DFT results

Ag (Fm-3m), La replacing Ag at the coherent twin interface with (111) twin plane
functional: r2SCAN (VASP)
remark: not checked against measurements
segregation energy at the site closest to the fault plane (negative = bound): -0.023 eV
segregation energy at the lowest-energy site near the fault (negative = bound): -0.024 eV

SiC (P6_3mc), O_C at a single Shockley stacking fault (1SSF) of type (3,1) on (0001), 4H polytype, Zhdanov symbol read towards the Si-terminated face, charge state q = 0
functional: PBEsol on rescaled r2SCAN geometries (VASP)
remark: not checked against measurements; a lower structure may be missing
segregation energy E_seg from a cubic site in the bulk to the site nearest the stacking-fault plane (negative values indicate attraction): -0.027 eV
segregation energy E_seg from the bulk cubic (k) site to the most favourable site near the fault (negative for binding): -0.288 eV

BAs (F-43m), O replacing As at the coherent twin interface with (111) twin plane, rotational twin, charge state +1
functional: PBEsol on rescaled r2SCAN geometries (VASP)
remark: not checked against measurements; uncertain by about 0.005 eV from the potential step across the fault
dopant segregation energy at the site closest to the fault plane, taken from the side of the polar fault with the lower dopant energy, negative values meaning segregation is favored: -0.004 eV

single Co_N substitutional defect in the first atomic layer of TiN(100), Co displaced from the lattice site after relaxation
functional: r2SCAN+rVV10 on rescaled rev-vdW-DF2 geometries
remark: the same calculation in rev-vdW-DF2 missed its lab check on pure metals; a lower state may have been missed; reference state: a lower magnetic state may have been missed
E_seg (vs. equivalent site 4.3 Å deep, negative when this site is preferred): -1.64 eV

Ni in place of one Mo atom in the top plane of the Mo(100) surface
functional: r2SCAN+rVV10 on rescaled rev-vdW-DF2 geometries
remark: the same calculation in rev-vdW-DF2 missed its lab check on pure metals; reference state: run without spin, though it may be magnetic
E_seg (vs. equivalent site 4.6 Å deep, negative when this site is preferred): -1.64 eV

Ru (P6_3/mmc), O interstitial at the (10-11) CTB
functional: RPBE on r2SCAN geometries
remark: not checked against measurements
E_seg at the most favorable fault site, negative for attraction to the fault: -0.746 eV

Au (Fm-3m), Se replacing Au at the coherent twin interface with (111) twin plane
functional: RPBE on rescaled r2SCAN geometries (VASP)
remark: not checked against measurements; a lower structure may be missing
segregation energy at the site closest to the fault plane (negative = bound): -0.035 eV
segregation energy at the lowest-energy site near the fault (negative = bound): -0.037 eV

substitutional Nb at a top-layer Ni site of the Ni-terminated δ-Ni2Si(100) surface, indices refer to a cell with b < a < c
functional: r2SCAN+rVV10 on rescaled rev-vdW-DF2 geometries
remark: the same calculation in rev-vdW-DF2 missed its lab check on pure metals
E_seg (vs. equivalent site 4.4 Å deep, negative when this site is preferred): -0.03 eV

Zr (P63/mmc), Ru on Zr's site at the I2 stacking fault on (0001)
functional: PBEsol on r2SCAN geometries
remark: not checked against measurements; a lower structure may be missing
segregation energy at the site closest to the fault plane (negative = bound): 0.035 eV
segregation energy at the lowest-energy site near the fault (negative = bound): -0.144 eV

substitutional Sb at a top-layer Al site of the Al-terminated NiAl(100) surface
functional: r2SCAN+rVV10 on rescaled rev-vdW-DF2 geometries
remark: the same calculation in rev-vdW-DF2 missed its lab check on pure metals; run without spin, though it may be magnetic; metastable, as the impurity lies lower away from the site
E_seg (vs. equivalent site 5.7 Å deep, negative when this site is preferred): -2.43 eV

one germanium atom incorporated on the silicon sublattice of Ti5Si3 at 2.6 Å below the Si/Ti-terminated (0001) face
functional: rev-vdW-DF2
remark: this method missed its lab check on pure metals; reference state: run without spin, though it may be magnetic
E_seg (vs. equivalent site 5.1 Å deep, negative when this site is preferred): 0.01 eV

AlN (F-43m), Ti on Al's site at the intrinsic stacking fault on (111), charge +1
functional: PBEsol on rescaled r2SCAN geometries (VASP)
remark: not checked against measurements; uncertain by about 0.02 eV from the potential step across the fault
dopant segregation energy at the site closest to the fault plane, taken from the side of the polar fault with the lower dopant energy, negative values meaning segregation is favored: 0.235 eV
dopant segregation energy at the most favorable site near the fault, taken from the side of the polar fault with the lower dopant energy, negative values meaning segregation is favored: 0.026 eV